{"formula": "bilayer of GaSe-type GaInS2 (S-In-Ga-S from the bottom) on HfSe2 in AbC BccB stacking", "case": "sites lettered from the bottom, anions in capitals, strained to a common lattice", "xc": "r2SCAN+rVV10", "remark": "not checked against measurements", "energy relative to AbC AbbA stacking [meV per unit cell]": 9.93, "van der Waals gap (distance between facing atomic planes) [Å]": 3.182, "potential step (top vacuum minus bottom vacuum) [mV]": 339.0, "wavenumber of the rigid-layer shear mode [1/cm]": 11.6, "rigid-layer compressional mode frequency [1/cm]": 27.2, "interlayer charge transfer (electrons moved from the lower to the upper layer) [×10¹² cm⁻²]": 1.25}
{"formula": "parallel bilayer of GaSe-type AlS on PtS2 with its upper layer shifted 5/12 of the cell's long diagonal from AbC CaaC stacking", "case": "sites lettered from the bottom, anions in capitals, strained to a common lattice, AbC AbbA is at 1/3", "xc": "r2SCAN+rVV10", "remark": "not checked against measurements", "energy relative to AbC AbbA stacking [meV per unit cell]": 8.25, "van der Waals gap (distance between facing atomic planes) [Å]": 3.176, "potential step (top vacuum minus bottom vacuum) [mV]": 196.1}
{"formula": "bilayer of GaSe-type Ga2SSe (S-Ga-Ga-Se from the bottom) on HfS2 midway between AbC AbbA and AbC BccB stacking", "case": "sites lettered from the bottom, anions in capitals, strained to a common lattice", "xc": "HSE06-D3(BJ) on r2SCAN+rVV10 geometries", "remark": "not checked against measurements; sensitive to the layer spacing, which this method didn't relax", "energy relative to AbC AbbA stacking [meV per unit cell]": 28.46}
{"formula": "bilayer of GaSe-type Ga2SeTe (Te-Ga-Ga-Se from the bottom) on ZrSe2 in AbC CaaC stacking", "case": "sites lettered from the bottom, anions in capitals, strained to a common lattice", "xc": "LDA", "remark": "not checked against measurements; rough, as the gap is nearly or fully closed", "energy relative to AbC AbbA stacking [meV per unit cell]": 88.98, "van der Waals gap (distance between facing atomic planes) [Å]": 3.734, "potential step (top vacuum minus bottom vacuum) [mV]": 193.0}
{"formula": "a bilayer of GaSe-type GaInSe2 (Se-Ga-In-Se from the bottom) on SnSe2 in AbC BccB stacking", "case": "sites lettered from the bottom, anions in capitals, strained to a common lattice", "xc": "HSE06-D3(BJ) on r2SCAN+rVV10 geometries", "remark": "not checked against measurements; sensitive to the layer spacing, which this method didn't relax", "energy relative to AbC AbbA stacking [meV per unit cell]": 8.79}
{"formula": "parallel bilayer of GaSe-type AlS on HfS2 midway between AbC AbbA and AbC BccB stacking", "case": "sites lettered from the bottom, anions in capitals, strained to a common lattice", "xc": "r2SCAN+rVV10", "remark": "not checked against measurements", "energy relative to AbC AbbA stacking [meV per unit cell]": 16.67, "van der Waals gap (distance between facing atomic planes) [Å]": 3.243, "potential step (top vacuum minus bottom vacuum) [mV]": 61.8}
{"formula": "bilayer of GaSe-type GaInSe2 (Se-Ga-In-Se from the bottom) on ZrSe2 in AbC BccB stacking", "case": "sites lettered from the bottom, anions in capitals, strained to a common lattice", "xc": "LDA", "remark": "not checked against measurements", "energy relative to AbC AbbA stacking [meV per unit cell]": 32.49, "van der Waals gap (distance between facing atomic planes) [Å]": 3.058, "potential step (top vacuum minus bottom vacuum) [mV]": -244.7, "wavenumber of the rigid-layer shear mode [1/cm]": 10.5, "rigid-layer compressional mode frequency [1/cm]": 28.6}
{"formula": "bilayer of GaSe-type GaInS2 (S-In-Ga-S from the bottom) on ZrS2 with its upper layer shifted 5/12 of the cell's long diagonal from AbC CaaC stacking", "case": "sites lettered from the bottom, anions in capitals, strained to a common lattice, AbC AbbA is at 1/3", "xc": "r2SCAN+rVV10", "remark": "not checked against measurements", "energy relative to AbC AbbA stacking [meV per unit cell]": 9.23, "van der Waals gap (distance between facing atomic planes) [Å]": 3.094, "potential step (top vacuum minus bottom vacuum) [mV]": 440.1}
{"formula": "bilayer of GaSe-type Ga2SSe (Se-Ga-Ga-S from the bottom) on PtSe2 with its upper layer shifted 1/6 of the cell's long diagonal from AbC CaaC stacking", "case": "sites lettered from the bottom, anions in capitals, strained to a common lattice, AbC AbbA is at 1/3", "xc": "r2SCAN+rVV10", "remark": "not checked against measurements", "energy relative to AbC AbbA stacking [meV per unit cell]": 42.42, "van der Waals gap (distance between facing atomic planes) [Å]": 3.607, "potential step (top vacuum minus bottom vacuum) [mV]": -114.6}